Calculated properties

1. HfGeSi4N8 (No. 82): PBEsol (remark: doubtful: the cell and its end members may not have kept one structure) energy of mixing from GeSi2N4 and HfSi2N4 in the I-42d structure 69.86 meV/atom